At the PBEsol level, Cd4SbAsI2 (space group I-4) (remark: doubtful) shows a mean clamped-ion dielectric constant of 8.767 and a direction-averaged n(0) of 2.961. At the PBEsol level, RbPSSe2 (space group Immm, no. 71) (remark: doubtful) shows a mean clamped-ion dielectric constant of 5.170 and a direction-averaged n(0) of 2.274. According to r2SCAN, Sr2LaTaO6 (space group R-3, no. 148) has a mean clamped-ion dielectric constant of 4.090, a direction-averaged n(0) of 2.022 and a birefringence (ne − no) of -0.025. According to r2SCAN, K2InGaH4 (space group Amm2, no. 38) (remark: doubtful: two programs disagree under PBEsol) has a mean clamped-ion dielectric constant of 5.418 and a direction-averaged n(0) of 2.328.